DFT results

BaZn2InSn (I-4m2)
functional: DFT-PBEsol
lowest optical phonon at the zone centre (negative if imaginary): 71.79 cm⁻¹
resistivity from phonons at 300 K (in the basal plane): 15.40 μΩ cm
resistivity from phonons at 300 K (along c): 38.11 μΩ cm
electron-phonon coupling constant λ: 0.430
electrons' mean free path at 300 K: 8.348 nm